{"compound": "orthorhombic Ti2Au3", "space_group": "Cmcm, No. 63", "method": "PET-OMat-S (machine-learned potential)", "lowest optical phonon at the zone centre (negative if imaginary) [cm⁻¹]": 53.77}